Simulation summary

We ran SOGGA11-X on Pb$_\text{Li}$ (6-fold site) in Li$_{2}$MgCoF$_{6}$ (R3) (1 in 8) and found that its theoretical energy separation between the highest filled and lowest empty states is 2.884 eV, its total magnetic moment per cell is 11 Bohr magnetons and its maximum spin magnetic moment on a single atom is 2.801 Bohr magnetons.

When HgTeSe$_{2}$ (C2/m) is calculated with HSE06+D3, the cell parameter a is 8.002 Å, the b-axis length is 3.962 Å, the cell parameter along the c axis is 7.417 Å, the crystallographic density D$_{x}$ is 7.232 g/cc, the mean nearest-neighbor separation is 2.584 Å and the conventional-cell β is 108.3 °.

We ran LDA on NaCr$_{3}$O$_{8}$ (C2/m) and found that its maximum spin magnetic moment on a single atom is 2.670 Bohr magnetons.

We ran PBEsol on a (110)-oriented film of Au$_{3}$Sn$_{2}$Sb (about 13 Å thick (on the ordered crystal's own axes), with Si for the outermost Sn) (remark: doubtful) and found that its density of states within about 0.2 eV of the Fermi energy is 0.418 states/eV per atom.